HSE06 + SOC predicts that the Cd₀.₂₅Mg₀.₇₅Se/Hg₀.₂₅Mg₀.₇₅Se heterojunction, pseudomorphic on Hg₀.₂₅Mg₀.₇₅Se(110) has a barrier height for electrons going from Cd₀.₂₅Mg₀.₇₅Se to Hg₀.₂₅Mg₀.₇₅Se of -0.448 eV and a calculated bandgap of Hg₀.₂₅Mg₀.₇₅Se of 2.11 eV. r2SCAN+rVV10 predicts that Mo(110) on Al2O3(01−12) (corundum structure) has a vertical distance across the interface of 2.04 Å. DFT-r2SCAN gives Ti2C (Fd-3m) a volume per atom of 13.4 Å3/atom. r2SCAN with HSE06 band edges predicts that VGe2 on Si(110) has an Ec − EF at the interface of 0.333 eV and an EF − Ev at the interface of 0.786 eV. r2SCAN+rVV10 predicts that cubic BaTe (100)/hexagonal MoTe₂ (0001) has a work of separation of 0.326 J/m², a minimum interfacial distance of 3.74 Å and an interfacial dipole energy of -0.320 eV. r2SCAN+rVV10 predicts that cubic Co₂MnSn (111)/cubic Al (111) has a work of separation of 4.40 J/m², a minimum interfacial distance of 2.27 Å and a contact potential difference Φ(Co₂MnSn) − Φ(Al) of 0.0247 eV. HSE06 with r2SCAN's spin-orbit shift gives 1L-WSeS/1L-GeSe a calculated bandgap of GeSe of 1.82 eV and a calculated bandgap of WSeS of 1.90 eV. r2SCAN+rVV10 gives Hf₂Y₂O₅Se₂ (I4/mmm) a magnetic moment of 0.00 μB/atom. r2SCAN+rVV10 predicts that monoclinic Ir₄Si₅ (001)/hexagonal NbN (10-10) has a work of separation of 2.58 J/m², a minimum interfacial distance of 1.72 Å and a contact potential difference Φ(Ir₄Si₅) − Φ(NbN) of -1.26 eV. r2SCAN+rVV10 predicts that Fm-3m Pd(111) on Cmcm LaRh(010), fit 2 has a work of separation of 3.07 J/m², a minimum interfacial distance of 2.58 Å and a contact potential difference Φ(Pd) − Φ(LaRh) of 2.46 eV. r2SCAN+rVV10 gives P-1 Mg2V2O7(001) on C2/m Zn2V2O7(110) a work of separation of 1.50 J/m², a minimum interfacial distance of 2.05 Å and an interfacial dipole energy of -0.158 eV. r2SCAN+rVV10 gives tetragonal HfO₂ (101)/orthorhombic Cu₂CdSiSe₄ (110) a work of separation of 0.455 J/m², a minimum interfacial distance of 2.32 Å and an interfacial dipole energy of -0.199 eV. r2SCAN+rVV10 predicts that cubic CoAl₂O₄ (111)/orthorhombic Ta₃N₅ (110) has a work of separation of 1.41 J/m², a minimum interfacial distance of 1.85 Å and an interfacial dipole energy of 0.928 eV. r2SCAN+rVV10 with HSE06 band edges predicts that a cubic InAs (110)/tetragonal CuInSe₂ (110) heterostructure has a barrier height for holes going from InAs to CuInSe₂ of 0.312 eV and a barrier height for electrons going from CuInSe₂ to InAs of -0.139 eV. r2SCAN+rVV10 with HSE06 band edges predicts that a tetragonal Si₃Ge (110) [diamond structure (100)]/orthorhombic SrBi₂Ta₂O₉ (100) heterostructure has a barrier height for holes going from Si₃Ge to SrBi₂Ta₂O₉ of 2.91 eV and a barrier height for electrons going from SrBi₂Ta₂O₉ to Si₃Ge of 0.00350 eV. DFT-r2SCAN gives a V₃Sn/amorphous ZrO₂ gate stack (remark: a learned potential made the glass) a metal work function after separation from the dielectric of 4.05 eV and a work of adhesion Wad for rigid separation of 1.57 J/m².